Computed values

HSE06+D3(BJ) run on C18H18Cl2N2O2 [P-1] finished: calculated bandgap = 3.86 eV